DFT results

DFT (PBEsol) run on 5-atom Al cluster on the Ti(0001) surface, most stable of the structures adsorbed flat (remark: the program warned about an electronic state; the slab's magnetism may be an artefact) finished: shortest Al-Al distance in the cluster = 2.66 Å, distance to the nearest surface Ti atom = 2.58 Å, cluster-projected net spin moment, Hirshfeld scheme = 0.0 Bohr magnetons, E_adh (vs. isolated cluster at its as-adsorbed geometry, positive if bound) = 13.45 eV
r²SCAN+rVV10 run on adsorbed aluminum cluster of 3 atoms on graphene, most stable structure that is 3D or stands on the surface finished: shortest Al-Al distance in the cluster = 2.50 Å, distance to the nearest surface C atom = 3.34 Å, overall charge state of the cluster from Bader charge analysis = 0.07 e, cluster-projected net spin moment, Hirshfeld scheme = 0.8 Bohr magnetons, E_adh (vs. isolated cluster at its as-adsorbed geometry, positive if bound) = 0.37 eV
r²SCAN+rVV10 run on Al ad-cluster of 6 atoms on a freestanding MoS2 sheet one layer thick, lacking one in 16 of its top S atoms, most stable of the structures adsorbed flat (remark: the flat form isn't level) finished: shortest Al-Al distance in the cluster = 2.53 Å, distance to the nearest surface S atom = 2.40 Å, cluster-projected net spin moment, Hirshfeld scheme = 0.0 Bohr magnetons, E_adh (vs. isolated cluster at its as-adsorbed geometry, positive if bound) = 5.47 eV
r²SCAN+rVV10 run on Al_2 on NH-terminated TiN(111), NH filling every site of the next N layer, most stable structure that is 3D or stands on the surface (remark: an idealized termination) finished: shortest Al-Al distance in the cluster = 2.72 Å, distance to the nearest surface N atom = 1.91 Å, cluster-projected net spin moment, Hirshfeld scheme = 0.1 Bohr magnetons, E_adh (vs. isolated cluster at its as-adsorbed geometry, positive if bound) = 3.71 eV
r²SCAN+rVV10 run on Al_2 adsorbed on F-covered α-cristobalite SiO2(101) (4.9 F/nm²), most stable of the structures adsorbed flat finished: shortest Al-Al distance in the cluster = 2.71 Å, distance to the nearest surface F atom = 3.08 Å, overall charge state of the cluster from Bader charge analysis = 0.11 e, cluster-projected net spin moment, Hirshfeld scheme = 1.8 Bohr magnetons, E_adh (vs. isolated cluster at its as-adsorbed geometry, positive if bound) = 0.31 eV
r²SCAN+rVV10 run on Al_2 on fully CH3-terminated Si(111) (one CH3 on each top Si atom), most stable of the structures adsorbed flat finished: shortest Al-Al distance in the cluster = 2.70 Å, distance to the nearest surface H atom = 2.75 Å, overall charge state of the cluster from Bader charge analysis = 0.05 e, cluster-projected net spin moment, Hirshfeld scheme = 1.8 Bohr magnetons, E_adh (vs. isolated cluster at its as-adsorbed geometry, positive if bound) = 0.41 eV
r²SCAN+rVV10 run on a 5-atom Al cluster on bare GaN(10-10), lowest heaped or upright form finished: shortest Al-Al distance in the cluster = 2.52 Å, distance to the nearest surface N atom = 1.85 Å, cluster-projected net spin moment, Hirshfeld scheme = 0.3 Bohr magnetons, E_adh (vs. isolated cluster at its as-adsorbed geometry, positive if bound) = 9.78 eV
r²SCAN+rVV10 run on a 4-atom Al cluster on 4H-SiC(0001), with one H on each top Si atom, lowest flat-lying form finished: shortest Al-Al distance in the cluster = 2.62 Å, distance to the nearest surface H atom = 1.99 Å, overall charge state of the cluster from Bader charge analysis = 0.49 e, cluster-projected net spin moment, Hirshfeld scheme = 0.0 Bohr magnetons, E_adh (vs. isolated cluster at its as-adsorbed geometry, positive if bound) = 0.68 eV
r²SCAN+rVV10 run on a 6-atom Al cluster on Ir(111), lowest heaped or upright form finished: shortest Al-Al distance in the cluster = 2.55 Å, distance to the nearest surface Ir atom = 2.42 Å, cluster-projected net spin moment, Hirshfeld scheme = 0.0 Bohr magnetons, E_adh (vs. isolated cluster at its as-adsorbed geometry, positive if bound) = 17.12 eV
r²SCAN+rVV10 run on 6-atom aluminum cluster supported on bare β-Si3N4(0001), most stable of the structures adsorbed flat (remark: the surface is metastable, as it has a lower form; the flat form isn't level) finished: shortest Al-Al distance in the cluster = 2.49 Å, distance to the nearest surface N atom = 1.83 Å, overall charge state of the cluster from Bader charge analysis = 7.18 e, cluster-projected net spin moment, Hirshfeld scheme = 0.0 Bohr magnetons, E_adh (vs. isolated cluster at its as-adsorbed geometry, positive if bound) = 18.35 eV
r²SCAN+rVV10 run on Al_4 cluster on the clean m-HfO2(-111) surface, most stable of the structures adsorbed flat finished: shortest Al-Al distance in the cluster = 2.53 Å, distance to the nearest surface O atom = 1.80 Å, overall charge state of the cluster from Bader charge analysis = 1.47 e, cluster-projected net spin moment, Hirshfeld scheme = 0.0 Bohr magnetons, E_adh (vs. isolated cluster at its as-adsorbed geometry, positive if bound) = 5.65 eV
r²SCAN+rVV10 run on adsorbed aluminum cluster of 6 atoms on clean InP(110), most stable of the structures adsorbed flat (remark: may include a change of the surface itself; the flat form isn't level) finished: shortest Al-Al distance in the cluster = 2.54 Å, distance to the nearest surface P atom = 2.37 Å, cluster-projected net spin moment, Hirshfeld scheme = 0.0 Bohr magnetons, E_adh (vs. isolated cluster at its as-adsorbed geometry, positive if bound) = 8.39 eV
r²SCAN+rVV10 run on a 5-atom Al cluster on Ru(0001), with a quarter layer of O in hcp hollows (2×2), lowest flat-lying form (remark: the slab's magnetism may be an artefact) finished: shortest Al-Al distance in the cluster = 2.66 Å, distance to the nearest surface O atom = 1.81 Å, overall charge state of the cluster from Bader charge analysis = 5.46 e, cluster-projected net spin moment, Hirshfeld scheme = 0.0 Bohr magnetons, E_adh (vs. isolated cluster at its as-adsorbed geometry, positive if bound) = 12.31 eV
r²SCAN+rVV10 run on a 3-atom Al cluster on Pt(111), lowest flat-lying form (remark: the program warned about an electronic state) finished: shortest Al-Al distance in the cluster = 2.84 Å, distance to the nearest surface Pt atom = 2.40 Å, overall charge state of the cluster from Bader charge analysis = 4.37 e, cluster-projected net spin moment, Hirshfeld scheme = 0.0 Bohr magnetons, E_adh (vs. isolated cluster at its as-adsorbed geometry, positive if bound) = 11.74 eV
r²SCAN+rVV10 run on a 4-atom Al cluster on Ta(110), lowest flat-lying form finished: shortest Al-Al distance in the cluster = 2.69 Å, distance to the nearest surface Ta atom = 2.68 Å, overall charge state of the cluster from Bader charge analysis = 0.10 e, cluster-projected net spin moment, Hirshfeld scheme = 0.0 Bohr magnetons, E_adh (vs. isolated cluster at its as-adsorbed geometry, positive if bound) = 10.85 eV
r²SCAN+rVV10 run on a 6-atom Al cluster on bare WC(0001), ending in W, lowest heaped or upright form (remark: the heaped form may be barely stable, or a saddle) finished: shortest Al-Al distance in the cluster = 2.57 Å, distance to the nearest surface W atom = 2.57 Å, cluster-projected net spin moment, Hirshfeld scheme = 0.0 Bohr magnetons, E_adh (vs. isolated cluster at its as-adsorbed geometry, positive if bound) = 12.15 eV